Calculated properties

r²SCAN predicts that Bi2TeO5 (space group P21/c) has an energy above the convex hull of 111 meV atom⁻¹, an atomization energy per atom of 3.79 eV per atom, a ρ of 7.74 g cm⁻³ and a formation energy per atom including spin-orbit coupling of -1.037 eV per atom. Experimentally, Bi2TeO5 (smirnite, Aem2) has a density of 7.78 g/cm³ (specific gravity).

r2SCAN+rVV10 gives PtNa2Te2 (space group Cmc21) an energy above the convex hull of 24 meV atom⁻¹, an atomization energy per atom of 3.46 eV per atom, a ρ of 6.16 g cm⁻³ and a formation energy per atom including spin-orbit coupling of -0.760 eV per atom.